First-principles data

Formula & Case & Method & Remark & Result \\
\hline
polar Pca2₁ Hf0.5Zr0.5O2 with cation-site fractions of 9.38% Y and 9.38% V & fully relaxed, one Hf13Zr13Y3V3O64 special quasirandom structure (SQS), single-domain, x_1 along the long axis and x_3 along P, with P referenced to fluorite & r²SCAN & not checked against measurements; the polar phase is strongly distorted; uncertain, as one strain is very soft; functionals disagree widely & piezoelectric tensor component d33 -3.8 pm/V \\
polar orthorhombic (Pca21) ZrO2 with Ca on 6.25% of the cation sites and Nb on 12.5% of the cation sites & stress-free, one quasi-random Zr26Nb4Ca2O64 cell, single domain, axis 1 the long one and 3 along the polarization as counted from fluorite & HSE06 & not checked against measurements & piezoelectric tensor component d33 -0.8 pm/V; piezoelectric tensor component d31 -8.0 pm/V; piezoelectric tensor component d32 -2.8 pm/V; piezoelectric tensor component d15 -4.6 pm/V; piezoelectric tensor component d24 11.4 pm/V; d33,f piezo coefficient of a clamped thin film (c-axis direction) -3.49 pm/V \\
polar Pca2₁ phase of Hf0.5Zr0.5O2 with 12.5 cat.% Gd and F on 6.25% of anion sites & fully relaxed, one Hf14Zr14Gd4O60F4 special quasirandom structure (SQS), single-domain, x_1 along the long axis and x_3 along P, with P referenced to fluorite & GGA-PBEsol & not checked against measurements & piezoelectric tensor component d33 -2.3 pm/V; piezoelectric tensor component d31 -1.8 pm/V; piezoelectric tensor component d32 -2.1 pm/V; piezoelectric tensor component d15 -2.1 pm/V; piezoelectric tensor component d24 8.5 pm/V; d33,f piezo coefficient of a clamped thin film (c-axis direction) -3.73 pm/V \\